LuVO3 perovskite by rMS-RPBEl -> net magnetization 0.40 μB per atom
Ti4Cu2AlPt3 in No. 38 by SOGGA11 -> DOS within ~0.4 eV of E_F 0.948 states/eV per atom
Hf2TiSe4Te2, Va_Hf (q = 0) defect (next to 3 Se and 3 Te) in a sheet, 27-atom host supercell by r²SCAN (remark: doubtful) -> work function φ 5.58 eV
MnFeSi2 in No. 225, Re_Mn defect, 1 out of 8 by r2SCAN-L -> DOS within ~0.4 eV of E_F 0.731 states/eV per atom